{"formula": "(11-20) trigonal MgCdZn2O4 surface", "sg": "#156", "case": "8.4 Å thick layer", "xc": "DFT (PBE)", "average distance from each atom to its closest neighbor [Å]": 1.973, "slab thickness d between the centres of the outermost atoms [Å]": 7.342, "minimum distance between any two atoms [Å]": 1.866}
{"formula": "AgPdMn2As2", "sg": "P-4m2", "case": "(001) surface, 6.5 Å film", "xc": "DFT (PBEsol)", "remark": "not the ground state", "average distance from each atom to its closest neighbor [Å]": 2.723, "slab thickness d between the centres of the outermost atoms [Å]": 4.166, "minimum distance between any two atoms [Å]": 2.722}